r2SCAN + spin-orbit coupling predicts that tetragonal RbTlMgF4 (I4mm, tetragonal) has a valence spin splitting of 2 meV and a conduction spin splitting of 39 meV. r2SCAN meta-GGA predicts that Ca2Pd12As7 (P-3) has a mean Bader basin volume (Ca) of 13.6 Å³, a mean Bader basin volume (Pd) of 17.3 Å³ and a mean Bader basin volume (As) of 17.5 Å³. r2SCAN shifted to the HSE06 gap gives Cs3Ag(PO4)2 (C2/m) a refractive index at long wavelengths of 1.94, an electronic permittivity of 3.77, a refractive index at 589 nm of 2.43, a birefringence at long wavelengths of 0.481, a birefringence at 589 nm of 1.871 and an onset of direct absorption at 1 per μm of 1.95 eV. r2SCAN meta-GGA predicts that orthorhombic Tm2Cu2O5 (Pna21, orthorhombic) has an electron density of states mass of 13 m_e, an effective density of conduction states at 300 K of 1.1e+21 per cm³, a distance to the next conduction band of its spin of 0.00 eV, a hole mass of 12 m_e, a hole density of states mass of 10 m_e and an effective density of valence states at 300 K of 8.4e+20 per cm³. r2SCAN meta-GGA predicts that orthorhombic La3PdGa10 (Pmmm, orthorhombic) has a formation energy of -0.70 eV/atom. r2SCAN meta-GGA gives Cu2Au6Al (P42/mnm) a permittivity at 633 nm (ε1) of -13 and a permittivity at 633 nm (ε2) of 6.0. r2SCAN+rVV10 gives Mg(BF4)2 (C2/m) a mean Bader basin volume (Mg) of 4.5 Å³, a mean Bader basin volume (B) of 1.0 Å³ and a mean Bader basin volume (F) of 14.2 Å³. GW (G0W0@r2SCAN) predicts that monoclinic Al2Te5 (C2/m, monoclinic) has a calculated band gap of 1.71 eV. r2SCAN+rVV10 predicts that orthorhombic C13H11ClCuN3 (Cmc21, orthorhombic) has an elastic constant (C11) of 33.7 GPa, an elastic constant (C12) of 10.2 GPa, an elastic constant (C13) of 4.6 GPa, an elastic constant (C22) of 31.6 GPa, an elastic constant (C23) of 13.9 GPa and an elastic constant (C33) of 19.1 GPa. r2SCAN meta-GGA gives rhombohedral CoRh2Ga4 (R-3m, rhombohedral) a log moment slope with log volume of 2.92 and a hydrostatic bulk modulus of 156 GPa. r2SCAN+rVV10 predicts that monoclinic BaSr2Ir (Cm, monoclinic) has a plasma frequency of 2.03 eV, a rms Fermi velocity of 3.67 ×10⁵ m/s, a resistivity times mean free path of 45.3 ×10⁻¹⁶ Ω m², a lowest plasma frequency of 1.95 eV, a highest plasma frequency of 2.12 eV and a resistivity times mean free path along best axis of 43.4 ×10⁻¹⁶ Ω m². r2SCAN meta-GGA gives Y6FeAl2 (P-62m) a reflectance (450 nm) of 48 %, a reflectance (550 nm) of 41 %, a reflectance (633 nm) of 48 % and a reflectance (650 nm) of 50 %.